Formula; Case; Theory; Remark; Result
(101) face of alpha-cristobalite SiO2 with 2.4 O-bound trimethylsilyl groups and 2.4 OH groups per square nanometre; "C atom (in C10H10Ni; bonded to H and 2 C, and to C of the surface) of reacted NiCp2 (turned into C11H13Ni (with CH3 from the slab, on Si)), coverage 0.61 per nm²"; r2SCAN+rVV10; "one of several forms of this termination; other products may be lower"; "bonded C–H distance 1.10 angstrom; minimum C–C bond length 1.52 angstrom; longest C–C bond 1.56 angstrom; C–C bond distance to the substrate surface 1.53 angstrom; height along the surface normal, measured from the adsorbate-free slab's topmost heavy atom 1.3 angstrom"
surface-fluorinated (-111)-oriented monoclinic HfO2 (fluorine areal density 18.3 nm⁻²); C atom (bonded to H and 3 F) of intact adsorbed CHF3, coverage 0.76 per nm²; r2SCAN+rVV10; the surface is metastable, as it has a lower form; "bonded C–H distance 1.09 angstrom; length of the shortest carbon–fluorine bond 1.32 angstrom; maximum bond distance r_max(C–F) 1.39 angstrom; height along the surface normal, measured from the adsorbate-free slab's topmost heavy atom 1.4 angstrom"